{"formula": "Mg5Se2Te3", "sg": "I-4m2", "xc": "PET-OMAD-S (machine-learned potential)", "stiffness matrix element C44 [GPa]": 16.76, "ν_VRH": 0.362, "longitudinal acoustic velocity (polycrystalline average) [km/s]": 3.864, "isotropic aggregate VS [km/s]": 1.798, "ΘD (elastic) [K]": 193.4}
{"formula": "Ca2NiPtN", "sg": "P4/mmm", "xc": "PET-OMat-S (machine-learned potential)", "stiffness matrix element C44 [GPa]": 31.11, "ν_VRH": 0.277, "longitudinal acoustic velocity (polycrystalline average) [km/s]": 4.707, "isotropic aggregate VS [km/s]": 2.613, "ΘD (elastic) [K]": 332.5}